In experiments on Li2O (Fm-3m), the band gap is 8.0 eV (single crystal).
Task: estimate the MS1 result for antifluorite dilithium oxide.
Answer: calculated widest gap near the Fermi level 5.685 eV and calculated gap between filled and empty levels 5.685 eV